Computed values

- hexagonal CaRh6As4 (space group P-6m2, no. 187), r2SCAN structure: PBEsol + Boltzmann transport with a constant mean free path (remark: not checked against measurements) Δρ_⊥/ρ_0 (orbital, averaged over three axes, Bλ = 100 T·nm) 1.4 %, Δρ_⊥/ρ_0 (orbital, averaged over three axes, Bλ = 1000 T·nm) 42 %, longitudinal orbital MR ratio [ρ(B) − ρ(0)]/ρ(0) at Bℓ = 100 T nm, three-axis mean 0.85 %, longitudinal orbital MR ratio [ρ(B) − ρ(0)]/ρ(0) at Bℓ = 1000 T nm, three-axis mean 17 %
- orthorhombic LaZn4 (space group Cmcm, no. 63), r2SCAN structure, axes c < a < b: LAK + Boltzmann transport with a constant mean free path (remark: not checked against measurements) Δρ_⊥/ρ_0 (orbital, averaged over three axes, Bλ = 100 T·nm) 2.7 %, Δρ_⊥/ρ_0 (orbital, averaged over three axes, Bλ = 1000 T·nm) 52 %, longitudinal orbital MR ratio [ρ(B) − ρ(0)]/ρ(0) at Bℓ = 100 T nm, three-axis mean 1.3 %, longitudinal orbital MR ratio [ρ(B) − ρ(0)]/ρ(0) at Bℓ = 1000 T nm, three-axis mean 18 %
- LaIrSi3 (space group I4mm), r2SCAN structure: r2SCAN with spin–orbit coupling + Boltzmann transport with a constant mean free path (remark: not checked against measurements) Δρ_⊥/ρ_0 (orbital, averaged over three axes, Bλ = 100 T·nm) 0.79 %, Δρ_⊥/ρ_0 (orbital, averaged over three axes, Bλ = 1000 T·nm) 29 %, longitudinal orbital MR ratio [ρ(B) − ρ(0)]/ρ(0) at Bℓ = 100 T nm, three-axis mean 0.34 %, longitudinal orbital MR ratio [ρ(B) − ρ(0)]/ρ(0) at Bℓ = 1000 T nm, three-axis mean 11 %
- cubic ScRh3C (space group Pm-3m, no. 221), r2SCAN structure: r2SCAN with spin–orbit coupling + Boltzmann transport with a constant mean free path (remark: not checked against measurements; its Fermi surface is small, so slight doping could change this greatly) Δρ_⊥/ρ_0 (orbital, averaged over three axes, Bλ = 100 T·nm) 2.3 %, Δρ_⊥/ρ_0 (orbital, averaged over three axes, Bλ = 1000 T·nm) 110 %, longitudinal orbital MR ratio [ρ(B) − ρ(0)]/ρ(0) at Bℓ = 100 T nm, three-axis mean 0.23 %, longitudinal orbital MR ratio [ρ(B) − ρ(0)]/ρ(0) at Bℓ = 1000 T nm, three-axis mean 2.6 %
- orthorhombic CaAg2 (space group Imma, no. 74), r2SCAN structure, axes a < b < c: r2SCAN + Boltzmann transport with a constant mean free path (remark: not checked against measurements) Δρ_⊥/ρ_0 (orbital, averaged over three axes, Bλ = 100 T·nm) 2.5 %, Δρ_⊥/ρ_0 (orbital, averaged over three axes, Bλ = 1000 T·nm) 50 %, longitudinal orbital MR ratio [ρ(B) − ρ(0)]/ρ(0) at Bℓ = 100 T nm, three-axis mean 1.5 %, longitudinal orbital MR ratio [ρ(B) − ρ(0)]/ρ(0) at Bℓ = 1000 T nm, three-axis mean 23 %
- cubic LaH2, r2SCAN structure: HSE06 + Boltzmann transport with a constant mean free path (remark: not checked against measurements) Δρ_⊥/ρ_0 (orbital, averaged over three axes, Bλ = 100 T·nm) 0.11 %, Δρ_⊥/ρ_0 (orbital, averaged over three axes, Bλ = 1000 T·nm) 8.2 %, longitudinal orbital MR ratio [ρ(B) − ρ(0)]/ρ(0) at Bℓ = 100 T nm, three-axis mean 0.036 %, longitudinal orbital MR ratio [ρ(B) − ρ(0)]/ρ(0) at Bℓ = 1000 T nm, three-axis mean 2.7 %
- tetragonal LiRhSn4 (space group I4/mcm, no. 140), r2SCAN structure: r2SCAN with spin–orbit coupling + Boltzmann transport with a constant mean free path (remark: not checked against measurements) Δρ_⊥/ρ_0 (orbital, averaged over three axes, Bλ = 100 T·nm) 4.9 %, Δρ_⊥/ρ_0 (orbital, averaged over three axes, Bλ = 1000 T·nm) 140 %, longitudinal orbital MR ratio [ρ(B) − ρ(0)]/ρ(0) at Bℓ = 100 T nm, three-axis mean 2.3 %, longitudinal orbital MR ratio [ρ(B) − ρ(0)]/ρ(0) at Bℓ = 1000 T nm, three-axis mean 30 %
- α-ThSi2-type LaGe2, r2SCAN structure: PBEsol + Boltzmann transport with a constant mean free path (remark: not checked against measurements) Δρ_⊥/ρ_0 (orbital, averaged over three axes, Bλ = 100 T·nm) 3.5 %, Δρ_⊥/ρ_0 (orbital, averaged over three axes, Bλ = 1000 T·nm) 89 %, longitudinal orbital MR ratio [ρ(B) − ρ(0)]/ρ(0) at Bℓ = 100 T nm, three-axis mean 1.9 %, longitudinal orbital MR ratio [ρ(B) − ρ(0)]/ρ(0) at Bℓ = 1000 T nm, three-axis mean 31 %
- cubic LiPdGa2 (space group Fm-3m, no. 225), r2SCAN structure: PBEsol + Boltzmann transport with a constant mean free path (remark: not checked against measurements) Δρ_⊥/ρ_0 (orbital, averaged over three axes, Bλ = 100 T·nm) 0.88 %, Δρ_⊥/ρ_0 (orbital, averaged over three axes, Bλ = 1000 T·nm) 23 %, longitudinal orbital MR ratio [ρ(B) − ρ(0)]/ρ(0) at Bℓ = 100 T nm, three-axis mean 0.72 %, longitudinal orbital MR ratio [ρ(B) − ρ(0)]/ρ(0) at Bℓ = 1000 T nm, three-axis mean 19 %
- HfCoP (space group Pnma), r2SCAN structure, axes b < a < c: r2SCAN + Boltzmann transport with a constant mean free path (remark: not checked against measurements; its Fermi surface is small, so slight doping could change this greatly) Δρ_⊥/ρ_0 (orbital, averaged over three axes, Bλ = 100 T·nm) 4.4 %, Δρ_⊥/ρ_0 (orbital, averaged over three axes, Bλ = 1000 T·nm) 160 %, longitudinal orbital MR ratio [ρ(B) − ρ(0)]/ρ(0) at Bℓ = 100 T nm, three-axis mean 0.94 %, longitudinal orbital MR ratio [ρ(B) − ρ(0)]/ρ(0) at Bℓ = 1000 T nm, three-axis mean 16 %
- BaPd5 (space group P6/mmm), r2SCAN structure: r2SCAN + Boltzmann transport with a constant mean free path (remark: not checked against measurements) Δρ_⊥/ρ_0 (orbital, averaged over three axes, Bλ = 100 T·nm) 2.1 %, Δρ_⊥/ρ_0 (orbital, averaged over three axes, Bλ = 1000 T·nm) 43 %, longitudinal orbital MR ratio [ρ(B) − ρ(0)]/ρ(0) at Bℓ = 100 T nm, three-axis mean 1.1 %, longitudinal orbital MR ratio [ρ(B) − ρ(0)]/ρ(0) at Bℓ = 1000 T nm, three-axis mean 16 %
- C15 CaPd2 (space group Fd-3m), r2SCAN structure: HSE06 + Boltzmann transport with a constant mean free path (remark: not checked against measurements) Δρ_⊥/ρ_0 (orbital, averaged over three axes, Bλ = 100 T·nm) 1.3 %, Δρ_⊥/ρ_0 (orbital, averaged over three axes, Bλ = 1000 T·nm) 53 %, longitudinal orbital MR ratio [ρ(B) − ρ(0)]/ρ(0) at Bℓ = 100 T nm, three-axis mean 0.56 %, longitudinal orbital MR ratio [ρ(B) − ρ(0)]/ρ(0) at Bℓ = 1000 T nm, three-axis mean 13 %
- hexagonal Sr7Au3 (space group P63mc, no. 186), r2SCAN structure: PBEsol + Boltzmann transport with a constant mean free path (remark: not checked against measurements) Δρ_⊥/ρ_0 (orbital, averaged over three axes, Bλ = 100 T·nm) 4.2 %, Δρ_⊥/ρ_0 (orbital, averaged over three axes, Bλ = 1000 T·nm) 87 %, longitudinal orbital MR ratio [ρ(B) − ρ(0)]/ρ(0) at Bℓ = 100 T nm, three-axis mean 1.5 %, longitudinal orbital MR ratio [ρ(B) − ρ(0)]/ρ(0) at Bℓ = 1000 T nm, three-axis mean 21 %
- cubic Li2AuTl (space group F-43m, no. 216), r2SCAN structure: LAK + Boltzmann transport with a constant mean free path (remark: not checked against measurements; the lattice has imaginary phonons at 295 K in one or more functionals) Δρ_⊥/ρ_0 (orbital, averaged over three axes, Bλ = 100 T·nm) 0.28 %, Δρ_⊥/ρ_0 (orbital, averaged over three axes, Bλ = 1000 T·nm) 16 %, longitudinal orbital MR ratio [ρ(B) − ρ(0)]/ρ(0) at Bℓ = 100 T nm, three-axis mean 0.20 %, longitudinal orbital MR ratio [ρ(B) − ρ(0)]/ρ(0) at Bℓ = 1000 T nm, three-axis mean 9.9 %
- hexagonal LiLuSn (space group P63mc, no. 186), r2SCAN structure: HSE06 + Boltzmann transport with a constant mean free path (remark: not checked against measurements; this method found a gap on its coarse mesh, which may be false) Δρ_⊥/ρ_0 (orbital, averaged over three axes, Bλ = 100 T·nm) 13 %, Δρ_⊥/ρ_0 (orbital, averaged over three axes, Bλ = 1000 T·nm) 290 %, longitudinal orbital MR ratio [ρ(B) − ρ(0)]/ρ(0) at Bℓ = 100 T nm, three-axis mean 5.7 %, longitudinal orbital MR ratio [ρ(B) − ρ(0)]/ρ(0) at Bℓ = 1000 T nm, three-axis mean 56 %
- hexagonal Pd2Ge, r2SCAN structure: r2SCAN + Boltzmann transport with a constant mean free path (remark: not checked against measurements) Δρ_⊥/ρ_0 (orbital, averaged over three axes, Bλ = 100 T·nm) 2.4 %, Δρ_⊥/ρ_0 (orbital, averaged over three axes, Bλ = 1000 T·nm) 55 %, longitudinal orbital MR ratio [ρ(B) − ρ(0)]/ρ(0) at Bℓ = 100 T nm, three-axis mean 0.75 %, longitudinal orbital MR ratio [ρ(B) − ρ(0)]/ρ(0) at Bℓ = 1000 T nm, three-axis mean 13 %
- tetragonal SrCu2Ge2 (space group I4/mmm, no. 139), r2SCAN structure: r2SCAN + Boltzmann transport with a constant mean free path (remark: not checked against measurements) Δρ_⊥/ρ_0 (orbital, averaged over three axes, Bλ = 100 T·nm) 0.69 %, Δρ_⊥/ρ_0 (orbital, averaged over three axes, Bλ = 1000 T·nm) 21 %, longitudinal orbital MR ratio [ρ(B) − ρ(0)]/ρ(0) at Bℓ = 100 T nm, three-axis mean 0.20 %, longitudinal orbital MR ratio [ρ(B) − ρ(0)]/ρ(0) at Bℓ = 1000 T nm, three-axis mean 7.1 %
- Cu2TiAl (space group Fm-3m), r2SCAN structure: LAK + Boltzmann transport with a constant mean free path (remark: not checked against measurements) Δρ_⊥/ρ_0 (orbital, averaged over three axes, Bλ = 100 T·nm) 0.16 %, Δρ_⊥/ρ_0 (orbital, averaged over three axes, Bλ = 1000 T·nm) 9.3 %, longitudinal orbital MR ratio [ρ(B) − ρ(0)]/ρ(0) at Bℓ = 100 T nm, three-axis mean 0.24 %, longitudinal orbital MR ratio [ρ(B) − ρ(0)]/ρ(0) at Bℓ = 1000 T nm, three-axis mean 13 %
- hexagonal SrAlSi (space group P-6m2, no. 187), r2SCAN structure: LAK + Boltzmann transport with a constant mean free path (remark: not checked against measurements) Δρ_⊥/ρ_0 (orbital, averaged over three axes, Bλ = 100 T·nm) 0.47 %, Δρ_⊥/ρ_0 (orbital, averaged over three axes, Bλ = 1000 T·nm) 24 %, longitudinal orbital MR ratio [ρ(B) − ρ(0)]/ρ(0) at Bℓ = 100 T nm, three-axis mean 0.22 %, longitudinal orbital MR ratio [ρ(B) − ρ(0)]/ρ(0) at Bℓ = 1000 T nm, three-axis mean 12 %
- Hf2Cd (space group I4/mmm), r2SCAN structure: PBEsol + Boltzmann transport with a constant mean free path (remark: not checked against measurements) Δρ_⊥/ρ_0 (orbital, averaged over three axes, Bλ = 100 T·nm) 1.4 %, Δρ_⊥/ρ_0 (orbital, averaged over three axes, Bλ = 1000 T·nm) 53 %, longitudinal orbital MR ratio [ρ(B) − ρ(0)]/ρ(0) at Bℓ = 100 T nm, three-axis mean 0.71 %, longitudinal orbital MR ratio [ρ(B) − ρ(0)]/ρ(0) at Bℓ = 1000 T nm, three-axis mean 16 %
- hexagonal ReB2 (space group P63/mmc, no. 194), r2SCAN structure: HSE06 + Boltzmann transport with a constant mean free path (remark: not checked against measurements) Δρ_⊥/ρ_0 (orbital, averaged over three axes, Bλ = 100 T·nm) 0.14 %, Δρ_⊥/ρ_0 (orbital, averaged over three axes, Bλ = 1000 T·nm) 6.2 %, longitudinal orbital MR ratio [ρ(B) − ρ(0)]/ρ(0) at Bℓ = 100 T nm, three-axis mean 0.058 %, longitudinal orbital MR ratio [ρ(B) − ρ(0)]/ρ(0) at Bℓ = 1000 T nm, three-axis mean 3.4 %
- L12 Ni3Si, r2SCAN structure: r2SCAN + Boltzmann transport with a constant mean free path (remark: not checked against measurements) Δρ_⊥/ρ_0 (orbital, averaged over three axes, Bλ = 100 T·nm) 0.70 %, Δρ_⊥/ρ_0 (orbital, averaged over three axes, Bλ = 1000 T·nm) 32 %, longitudinal orbital MR ratio [ρ(B) − ρ(0)]/ρ(0) at Bℓ = 100 T nm, three-axis mean 0.080 %, longitudinal orbital MR ratio [ρ(B) − ρ(0)]/ρ(0) at Bℓ = 1000 T nm, three-axis mean 1.6 %
- hexagonal BaPt (space group P63/mmc, no. 194), r2SCAN structure: r2SCAN with spin–orbit coupling + Boltzmann transport with a constant mean free path (remark: not checked against measurements) Δρ_⊥/ρ_0 (orbital, averaged over three axes, Bλ = 100 T·nm) 2.6 %, Δρ_⊥/ρ_0 (orbital, averaged over three axes, Bλ = 1000 T·nm) 79 %, longitudinal orbital MR ratio [ρ(B) − ρ(0)]/ρ(0) at Bℓ = 100 T nm, three-axis mean 0.86 %, longitudinal orbital MR ratio [ρ(B) − ρ(0)]/ρ(0) at Bℓ = 1000 T nm, three-axis mean 20 %
- tetragonal Mg (space group I4/mmm, no. 139), r2SCAN structure: HSE06 + Boltzmann transport with a constant mean free path (remark: not checked against measurements; in the main functional it relaxed into a higher symmetry; the lattice has imaginary phonons at 295 K in one or more functionals) Δρ_⊥/ρ_0 (orbital, averaged over three axes, Bλ = 100 T·nm) 0.97 %, Δρ_⊥/ρ_0 (orbital, averaged over three axes, Bλ = 1000 T·nm) 27 %, longitudinal orbital MR ratio [ρ(B) − ρ(0)]/ρ(0) at Bℓ = 100 T nm, three-axis mean 0.58 %, longitudinal orbital MR ratio [ρ(B) − ρ(0)]/ρ(0) at Bℓ = 1000 T nm, three-axis mean 17 %
- HfCuSiAs (space group P4/nmm), r2SCAN structure: r2SCAN + Boltzmann transport with a constant mean free path (remark: not checked against measurements) Δρ_⊥/ρ_0 (orbital, averaged over three axes, Bλ = 100 T·nm) 2.5 %, Δρ_⊥/ρ_0 (orbital, averaged over three axes, Bλ = 1000 T·nm) 98 %, longitudinal orbital MR ratio [ρ(B) − ρ(0)]/ρ(0) at Bℓ = 100 T nm, three-axis mean 1.5 %, longitudinal orbital MR ratio [ρ(B) − ρ(0)]/ρ(0) at Bℓ = 1000 T nm, three-axis mean 46 %
- orthorhombic TiRuSi (space group Pnma, no. 62), r2SCAN structure, axes b < a < c: PBEsol + Boltzmann transport with a constant mean free path (remark: not checked against measurements) Δρ_⊥/ρ_0 (orbital, averaged over three axes, Bλ = 100 T·nm) 2.2 %, Δρ_⊥/ρ_0 (orbital, averaged over three axes, Bλ = 1000 T·nm) 61 %, longitudinal orbital MR ratio [ρ(B) − ρ(0)]/ρ(0) at Bℓ = 100 T nm, three-axis mean 0.66 %, longitudinal orbital MR ratio [ρ(B) − ρ(0)]/ρ(0) at Bℓ = 1000 T nm, three-axis mean 9.5 %
- hexagonal ZrIrSn (space group P-62m, no. 189), r2SCAN structure: PBEsol + Boltzmann transport with a constant mean free path (remark: not checked against measurements) Δρ_⊥/ρ_0 (orbital, averaged over three axes, Bλ = 100 T·nm) 0.60 %, Δρ_⊥/ρ_0 (orbital, averaged over three axes, Bλ = 1000 T·nm) 43 %, longitudinal orbital MR ratio [ρ(B) − ρ(0)]/ρ(0) at Bℓ = 100 T nm, three-axis mean 0.21 %, longitudinal orbital MR ratio [ρ(B) − ρ(0)]/ρ(0) at Bℓ = 1000 T nm, three-axis mean 8.1 %
- tetragonal YPt2Si2 (space group I4/mmm, no. 139), r2SCAN structure: LAK + Boltzmann transport with a constant mean free path (remark: not checked against measurements) Δρ_⊥/ρ_0 (orbital, averaged over three axes, Bλ = 100 T·nm) 0.88 %, Δρ_⊥/ρ_0 (orbital, averaged over three axes, Bλ = 1000 T·nm) 31 %, longitudinal orbital MR ratio [ρ(B) − ρ(0)]/ρ(0) at Bℓ = 100 T nm, three-axis mean 0.32 %, longitudinal orbital MR ratio [ρ(B) − ρ(0)]/ρ(0) at Bℓ = 1000 T nm, three-axis mean 10 %
- rhombohedral Ba2N (space group R-3m, no. 166), r2SCAN structure: r2SCAN with spin–orbit coupling + Boltzmann transport with a constant mean free path (remark: not checked against measurements; without dispersion, so weakly bound layers or chains may lie too far apart) Δρ_⊥/ρ_0 (orbital, averaged over three axes, Bλ = 100 T·nm) 0.66 %, Δρ_⊥/ρ_0 (orbital, averaged over three axes, Bλ = 1000 T·nm) 32 %, longitudinal orbital MR ratio [ρ(B) − ρ(0)]/ρ(0) at Bℓ = 100 T nm, three-axis mean 0.47 %, longitudinal orbital MR ratio [ρ(B) − ρ(0)]/ρ(0) at Bℓ = 1000 T nm, three-axis mean 20 %
- KAu4In6 (space group P-6m2), r2SCAN structure: r2SCAN with spin–orbit coupling + Boltzmann transport with a constant mean free path (remark: not checked against measurements) Δρ_⊥/ρ_0 (orbital, averaged over three axes, Bλ = 100 T·nm) 4.1 %, Δρ_⊥/ρ_0 (orbital, averaged over three axes, Bλ = 1000 T·nm) 82 %, longitudinal orbital MR ratio [ρ(B) − ρ(0)]/ρ(0) at Bℓ = 100 T nm, three-axis mean 1.7 %, longitudinal orbital MR ratio [ρ(B) − ρ(0)]/ρ(0) at Bℓ = 1000 T nm, three-axis mean 25 %
- monoclinic TaNi3, r2SCAN structure, axes a < b < c: PBEsol + Boltzmann transport with a constant mean free path (remark: not checked against measurements) Δρ_⊥/ρ_0 (orbital, averaged over three axes, Bλ = 100 T·nm) 1.2 %, Δρ_⊥/ρ_0 (orbital, averaged over three axes, Bλ = 1000 T·nm) 45 %, longitudinal orbital MR ratio [ρ(B) − ρ(0)]/ρ(0) at Bℓ = 100 T nm, three-axis mean 0.56 %, longitudinal orbital MR ratio [ρ(B) − ρ(0)]/ρ(0) at Bℓ = 1000 T nm, three-axis mean 15 %
- Ba2Nb5O9 (space group P4/mmm), r2SCAN structure: LAK + Boltzmann transport with a constant mean free path (remark: not checked against measurements) Δρ_⊥/ρ_0 (orbital, averaged over three axes, Bλ = 100 T·nm) 0.68 %, Δρ_⊥/ρ_0 (orbital, averaged over three axes, Bλ = 1000 T·nm) 51 %, longitudinal orbital MR ratio [ρ(B) − ρ(0)]/ρ(0) at Bℓ = 100 T nm, three-axis mean 0.024 %, longitudinal orbital MR ratio [ρ(B) − ρ(0)]/ρ(0) at Bℓ = 1000 T nm, three-axis mean 0.27 %